We ran r²SCAN+U and HSE06 on ZnFe₂F₆ [P4₂/mnm, #136] and found that its strongest infrared line is 410 cm-1, its strongest infrared line's intensity is 804 km/mol, its total infrared intensity is 2118 km/mol and its highest polar longitudinal frequency is 533 cm-1. We ran r²SCAN+rVV10 and HSE06 on CsMnAs [P4/nmm, #129] and found that its strongest infrared line is 199 cm-1, its strongest infrared line's intensity is 314 km/mol, its total infrared intensity is 390 km/mol and its highest polar longitudinal frequency is 229 cm-1. When spinel MnFe2O4 [Fd-3m] is calculated with r²SCAN+U and HSE06, the strongest infrared line is 304 cm-1, the strongest infrared line's intensity is 3860 km/mol, the total infrared intensity is 5553 km/mol and the highest polar longitudinal frequency is 618 cm-1. When SrMnPF [P4/nmm] is calculated with r²SCAN and HSE06, the strongest infrared line is 288 cm-1, the strongest infrared line's intensity is 436 km/mol, the total infrared intensity is 1242 km/mol and the highest polar longitudinal frequency is 386 cm-1. We ran r2SCAN meta-GGA on ErSF [P4/nmm] and found that its strongest infrared line is 195 cm-1, its strongest infrared line's intensity is 519 km/mol, its total infrared intensity is 1199 km/mol and its highest polar longitudinal frequency is 433 cm-1. When LaMnTeO₆ [C2/c, #15] is calculated with r²SCAN+U and HSE06, the strongest infrared line is 503 cm-1, the strongest infrared line's intensity is 1172 km/mol, the total infrared intensity is 7155 km/mol and the highest polar longitudinal frequency is 756 cm-1. We ran r2SCAN meta-GGA on LaBiO₄ [P2₁/c, #14] and found that its strongest infrared line is 291 cm-1, its strongest infrared line's intensity is 837 km/mol, its total infrared intensity is 5202 km/mol and its highest polar longitudinal frequency is 652 cm-1. When BaLaBiNiO6 [P1] is calculated with r²SCAN+U and HSE06, the strongest infrared line is 291 cm-1, the strongest infrared line's intensity is 1472 km/mol, the total infrared intensity is 7331 km/mol and the highest polar longitudinal frequency is 612 cm-1. When SrYCuTe₂Se [Cmcm, #63] is calculated with r²SCAN+rVV10 and r²SCAN, the strongest infrared line is 147 cm-1, the strongest infrared line's intensity is 309 km/mol, the total infrared intensity is 1284 km/mol and the highest polar longitudinal frequency is 214 cm-1. We ran r²SCAN+rVV10 and r²SCAN on Hg3Se2Cl2 [I213] and found that its strongest infrared line is 110 cm-1, its strongest infrared line's intensity is 420 km/mol, its total infrared intensity is 931 km/mol and its highest polar longitudinal frequency is 223 cm-1. When SbO(AsO₄) [P2₁2₁2₁, #19] is calculated with r2SCAN meta-GGA, the strongest infrared line is 799 cm-1, the strongest infrared line's intensity is 945 km/mol, the total infrared intensity is 4889 km/mol and the highest polar longitudinal frequency is 959 cm-1. We ran r²SCAN and PBEsol+U on InVSe₃ [P2₁/m, #11] and found that its strongest infrared line is 238 cm-1, its strongest infrared line's intensity is 135 km/mol, its total infrared intensity is 602 km/mol and its highest polar longitudinal frequency is 300 cm-1.